With binary-encounter-Bethe (BEB) theory on Hartree-Fock orbitals with an ωB97M-V threshold, we obtain for gaseous CoCp(CO)(PH3) (name: carbonyl(cyclopentadienyl)(phosphine)cobalt) (remark: not checked against measurements; its ionization threshold is unsure; Hartree-Fock's electronic state may differ from DFT's) a 8 eV total electron ionisation (EI) cross-section of 0.314 Å², a 10 eV total electron ionisation (EI) cross-section of 0.870 Å², a 12 eV total electron ionisation (EI) cross-section of 1.62 Å², a 15 eV total electron ionisation (EI) cross-section of 3.07 Å², a 20 eV total electron ionisation (EI) cross-section of 6.79 Å² and a 30 eV total electron ionisation (EI) cross-section of 13.0 Å².

Calculations on gaseous Ta(NH2) (name: amidotantalum) with binary-encounter-Bethe (BEB) theory on Hartree-Fock orbitals with an ωB97M-V threshold (remark: not checked against measurements; its ionization threshold is unsure; Hartree-Fock's electronic state may differ from DFT's) yield a 8 eV total electron ionisation (EI) cross-section of 0.334 Å², a 10 eV total electron ionisation (EI) cross-section of 1.47 Å², a 12 eV total electron ionisation (EI) cross-section of 2.61 Å², a 15 eV total electron ionisation (EI) cross-section of 4.09 Å², a 20 eV total electron ionisation (EI) cross-section of 5.99 Å² and a 30 eV total electron ionisation (EI) cross-section of 8.01 Å².

With binary-encounter-Bethe (BEB) theory on Hartree-Fock orbitals with an ωB97M-V threshold, we obtain for gaseous MoCpCl(CO)2 (name: dicarbonylchloro(cyclopentadienyl)molybdenum) (remark: not checked against measurements; Hartree-Fock's electronic state may differ from DFT's; a ground state's spin is unsure) a 8 eV total electron ionisation (EI) cross-section of 0.115 Å², a 10 eV total electron ionisation (EI) cross-section of 0.607 Å², a 12 eV total electron ionisation (EI) cross-section of 1.59 Å², a 15 eV total electron ionisation (EI) cross-section of 3.82 Å², a 20 eV total electron ionisation (EI) cross-section of 8.14 Å² and a 30 eV total electron ionisation (EI) cross-section of 15.2 Å².

Calculations on gaseous Ru(PhEt) (name: (ethylbenzene)ruthenium) with binary-encounter-Bethe (BEB) theory on Hartree-Fock orbitals with an ωB97M-V threshold (remark: not checked against measurements; Hartree-Fock's electronic state may differ from DFT's) yield a 8 eV total electron ionisation (EI) cross-section of 0.637 Å², a 10 eV total electron ionisation (EI) cross-section of 1.79 Å², a 12 eV total electron ionisation (EI) cross-section of 3.28 Å², a 15 eV total electron ionisation (EI) cross-section of 5.95 Å², a 20 eV total electron ionisation (EI) cross-section of 11.0 Å² and a 30 eV total electron ionisation (EI) cross-section of 18.3 Å².

Calculations on gaseous Ga(NEt2)2 (name: bis(diethylamido)gallium) with binary-encounter-Bethe (BEB) theory on Hartree-Fock orbitals with an ωB97M-V threshold (remark: not checked against measurements) yield a 8 eV total electron ionisation (EI) cross-section of 0.186 Å², a 10 eV total electron ionisation (EI) cross-section of 0.712 Å², a 12 eV total electron ionisation (EI) cross-section of 1.56 Å², a 15 eV total electron ionisation (EI) cross-section of 3.81 Å², a 20 eV total electron ionisation (EI) cross-section of 9.85 Å² and a 30 eV total electron ionisation (EI) cross-section of 19.0 Å².

With binary-encounter-Bethe (BEB) theory on Hartree-Fock orbitals with an ωB97M-V threshold, we obtain for gaseous Ir(CO)(PH3) (name: carbonyl(phosphine)iridium) (remark: not checked against measurements; Hartree-Fock's electronic state may differ from DFT's) a 8 eV total electron ionisation (EI) cross-section of 0.0422 Å², a 10 eV total electron ionisation (EI) cross-section of 0.518 Å², a 12 eV total electron ionisation (EI) cross-section of 1.53 Å², a 15 eV total electron ionisation (EI) cross-section of 3.17 Å², a 20 eV total electron ionisation (EI) cross-section of 6.04 Å² and a 30 eV total electron ionisation (EI) cross-section of 10.1 Å².

With binary-encounter-Bethe (BEB) theory on Hartree-Fock orbitals with an ωB97M-V threshold, we obtain for gaseous Ru(dmbd) (name: (2,3-dimethylbutadiene)ruthenium) (remark: not checked against measurements; Hartree-Fock's electronic state may differ from DFT's) a 8 eV total electron ionisation (EI) cross-section of 1.04 Å², a 10 eV total electron ionisation (EI) cross-section of 2.38 Å², a 12 eV total electron ionisation (EI) cross-section of 4.09 Å², a 15 eV total electron ionisation (EI) cross-section of 6.74 Å², a 20 eV total electron ionisation (EI) cross-section of 11.7 Å² and a 30 eV total electron ionisation (EI) cross-section of 18.3 Å².

Calculations on gaseous Mg(O2CH) (name: (formato)magnesium) with binary-encounter-Bethe (BEB) theory on Hartree-Fock orbitals with an ωB97M-V threshold (remark: not checked against measurements) yield a 8 eV total electron ionisation (EI) cross-section of 0.321 Å², a 10 eV total electron ionisation (EI) cross-section of 0.915 Å², a 12 eV total electron ionisation (EI) cross-section of 1.37 Å², a 15 eV total electron ionisation (EI) cross-section of 2.09 Å², a 20 eV total electron ionisation (EI) cross-section of 3.33 Å² and a 30 eV total electron ionisation (EI) cross-section of 5.21 Å².

With binary-encounter-Bethe (BEB) theory on Hartree-Fock orbitals with an ωB97M-V threshold, we obtain for gaseous W(PF3) (name: (trifluorophosphine)tungsten) (remark: not checked against measurements; its ionization threshold is unsure; Hartree-Fock's electronic state may differ from DFT's; a ground state's spin is unsure) a 8 eV total electron ionisation (EI) cross-section of 0.119 Å², a 10 eV total electron ionisation (EI) cross-section of 0.676 Å², a 12 eV total electron ionisation (EI) cross-section of 1.65 Å², a 15 eV total electron ionisation (EI) cross-section of 2.94 Å², a 20 eV total electron ionisation (EI) cross-section of 4.79 Å² and a 30 eV total electron ionisation (EI) cross-section of 7.83 Å².

With binary-encounter-Bethe (BEB) theory on Hartree-Fock orbitals with an ωB97M-V threshold, we obtain for gaseous TiF (name: titanium monofluoride) (remark: not checked against measurements; Hartree-Fock's electronic state may differ from DFT's) a 8 eV total electron ionisation (EI) cross-section of 0.343 Å², a 10 eV total electron ionisation (EI) cross-section of 0.907 Å², a 12 eV total electron ionisation (EI) cross-section of 1.41 Å², a 15 eV total electron ionisation (EI) cross-section of 2.01 Å², a 20 eV total electron ionisation (EI) cross-section of 2.97 Å² and a 30 eV total electron ionisation (EI) cross-section of 4.10 Å².

Calculations on gaseous Ta(NEtMe)3 (name: tris(ethylmethylamido)tantalum) with binary-encounter-Bethe (BEB) theory on Hartree-Fock orbitals with an ωB97M-V threshold (remark: not checked against measurements; Hartree-Fock's electronic state may differ from DFT's) yield a 8 eV total electron ionisation (EI) cross-section of 2.10 Å², a 10 eV total electron ionisation (EI) cross-section of 3.37 Å², a 12 eV total electron ionisation (EI) cross-section of 4.95 Å², a 15 eV total electron ionisation (EI) cross-section of 8.00 Å², a 20 eV total electron ionisation (EI) cross-section of 15.4 Å² and a 30 eV total electron ionisation (EI) cross-section of 26.5 Å².

Calculations on gaseous IrCp(PMe3) (name: (cyclopentadienyl)(trimethylphosphine)iridium) with binary-encounter-Bethe (BEB) theory on Hartree-Fock orbitals with an ωB97M-V threshold (remark: not checked against measurements; Hartree-Fock's electronic state may differ from DFT's) yield a 8 eV total electron ionisation (EI) cross-section of 0.645 Å², a 10 eV total electron ionisation (EI) cross-section of 1.79 Å², a 12 eV total electron ionisation (EI) cross-section of 3.49 Å², a 15 eV total electron ionisation (EI) cross-section of 6.40 Å², a 20 eV total electron ionisation (EI) cross-section of 12.7 Å² and a 30 eV total electron ionisation (EI) cross-section of 21.7 Å².

Calculations on gaseous Sr(O2CH) (name: (formato)strontium) with binary-encounter-Bethe (BEB) theory on Hartree-Fock orbitals with an ωB97M-V threshold (remark: not checked against measurements) yield a 8 eV total electron ionisation (EI) cross-section of 2.40 Å², a 10 eV total electron ionisation (EI) cross-section of 3.44 Å², a 12 eV total electron ionisation (EI) cross-section of 4.09 Å², a 15 eV total electron ionisation (EI) cross-section of 5.03 Å², a 20 eV total electron ionisation (EI) cross-section of 6.27 Å² and a 30 eV total electron ionisation (EI) cross-section of 7.85 Å².

Calculations on gaseous Nb(O)H (name: hydridooxoniobium) with binary-encounter-Bethe (BEB) theory on Hartree-Fock orbitals with an ωB97M-V threshold (remark: not checked against measurements; Hartree-Fock's electronic state may differ from DFT's) yield a 8 eV total electron ionisation (EI) cross-section of 0.0533 Å², a 10 eV total electron ionisation (EI) cross-section of 0.349 Å², a 12 eV total electron ionisation (EI) cross-section of 0.796 Å², a 15 eV total electron ionisation (EI) cross-section of 1.82 Å², a 20 eV total electron ionisation (EI) cross-section of 3.48 Å² and a 30 eV total electron ionisation (EI) cross-section of 5.37 Å².

Calculations on gaseous AlHMe (name: hydrido(methyl)aluminium) with binary-encounter-Bethe (BEB) theory on Hartree-Fock orbitals with an ωB97M-V threshold (remark: not checked against measurements) yield a 8 eV total electron ionisation (EI) cross-section of 0.182 Å², a 10 eV total electron ionisation (EI) cross-section of 0.664 Å², a 12 eV total electron ionisation (EI) cross-section of 1.17 Å², a 15 eV total electron ionisation (EI) cross-section of 2.08 Å², a 20 eV total electron ionisation (EI) cross-section of 3.93 Å² and a 30 eV total electron ionisation (EI) cross-section of 6.01 Å².

Calculations on gaseous TaEtCl2 (name: dichloro(ethyl)tantalum) with binary-encounter-Bethe (BEB) theory on Hartree-Fock orbitals with an ωB97M-V threshold (remark: not checked against measurements; Hartree-Fock's electronic state may differ from DFT's; a ground state's spin is unsure) yield a 8 eV total electron ionisation (EI) cross-section of 0.0692 Å², a 10 eV total electron ionisation (EI) cross-section of 0.337 Å², a 12 eV total electron ionisation (EI) cross-section of 0.825 Å², a 15 eV total electron ionisation (EI) cross-section of 2.49 Å², a 20 eV total electron ionisation (EI) cross-section of 6.49 Å² and a 30 eV total electron ionisation (EI) cross-section of 11.7 Å².